Q: What does r2SCAN+rVV10 with HSE06 band edges give for a film of cubic NaCl(100) on cubic InP(100)?
A: The valence offset (film less substrate) is -2.91 eV and the conduction offset (film less substrate) is 2.39 eV.

Q: What does r2SCAN+rVV10 with HSE06 band edges give for a film of orthorhombic GeSe(100) on orthorhombic Sn₂S₃(001)?
A: The valence offset (film less substrate) is 0.708 eV and the conduction offset (film less substrate) is 0.816 eV.

Task: estimate the r2SCAN+rVV10 with HSE06 band edges result for a film of orthorhombic ScAlO₃(100) on cubic CdS(110).
Answer: valence offset (film less substrate) -1.90 eV and conduction offset (film less substrate) 2.53 eV

Q: What does r2SCAN+rVV10 with HSE06 band edges give for Pm-3m BaSnO3(110) on P42/mnm TiO2(110), fit 2?
A: The valence offset (film less substrate) is -1.09 eV and the conduction offset (film less substrate) is -1.88 eV.

Task: estimate the r2SCAN+rVV10 with HSE06 band edges result for Cmcm CaPtO3(011) on P63/mmc MoTe2(0001), fit 2.
Answer: valence offset (film less substrate) -1.14 eV and conduction offset (film less substrate) 0.758 eV

Task: estimate the r2SCAN+rVV10 with HSE06 band edges result for P-4m2 Si3Ge(112) [diamond structure (110)] on F-43m GaSb(110).
Answer: valence offset (film less substrate) 0.110 eV and conduction offset (film less substrate) 0.320 eV

Q: What does r2SCAN+rVV10 with HSE06 band edges give for a film of trigonal Se(10-10) on tetragonal Ba₂SnO₄(001)?
A: The valence offset (film less substrate) is 1.37 eV and the conduction offset (film less substrate) is -1.48 eV.

Task: estimate the r2SCAN+rVV10 with HSE06 band edges result for P-3m1 CaMg2Bi2(0001) on Fd-3m Ge(111).
Answer: valence offset (film less substrate) 0.404 eV and conduction offset (film less substrate) 0.303 eV

Task: estimate the r2SCAN+rVV10 with HSE06 band edges result for Fm-3m RbBr(100) on Pnma MoO3(100).
Answer: valence offset (film less substrate) 2.61 eV and conduction offset (film less substrate) 4.76 eV

Task: estimate the r2SCAN+rVV10 with HSE06 band edges result for a film of orthorhombic Bi₂TeO₅(100) on tetragonal BaO₂(001).
Answer: valence offset (film less substrate) -0.318 eV and conduction offset (film less substrate) -1.09 eV

Q: What does r2SCAN+rVV10 with HSE06 band edges give for Fm-3m HfO2(110) on P-3m1 CaCd2As2(10-11)?
A: The valence offset (film less substrate) is -3.95 eV and the conduction offset (film less substrate) is 0.578 eV.

Task: estimate the r2SCAN+rVV10 with HSE06 band edges result for a film of triclinic CaGe₂O₅(010) on tetragonal Ba₂ZnN₂(110).
Answer: valence offset (film less substrate) -3.74 eV and conduction offset (film less substrate) -0.256 eV